First-principles data

At the PBEsol level, diffusion of the interstitial Al along the Σ13 (510)[001] symmetric tilt grain boundary in rock-salt TiN (remark: not checked against measurements) shows a barrier height for diffusive migration along [001] of 0.56 eV.
According to RPBE on r2SCAN geometries, vacancy-mediated migration of bismuth in cubic tantalum carbide (TaC) in Fm-3m, No. 225 (occupying the C lattice site, associated with a missing C atom) (remark: not checked against measurements; activation energies built on it missed their lab check) has a migration barrier in all three dimensions of 3.70 eV and an E_saddle,max (solute hops) − E_min (solute–vacancy pair) of 3.50 eV.
According to PBEsol, diffusion of the pair of substitutional Ge and a vacancy on Al sites in bulk Al3Sc (remark: the same calculation in r2SCAN missed its lab check) has a migration activation energy of 1.15 eV.
According to r2SCAN, chlorine interstitial migration in zinc blende gallium antimonide (path: the lowest for long-range travel, charge -1) (remark: not checked against measurements) has a migration barrier E_m of 0.98 eV.